{"compound": "Pu(OH)2Br", "space_group": "P21/m", "method": "r²SCAN", "hole mass along the b-axis [m₀]": 36}